First-principles data

We ran RPBE on r²SCAN geometries on an Ti atom occupying an W site in amorphous W₆₄B₂₀N₁₆ (site-averaged) (remark: not checked against measurements; a learned potential made the glass; some hops end in hardly any well; sites were chosen for an easy hop of the host's atom) and found that its hopping barrier to a neighbouring vacant W site is 0.38 eV and its vacancy-hop activation energy relative to W self-diffusion (migration barrier difference minus binding energy) is -0.71 eV.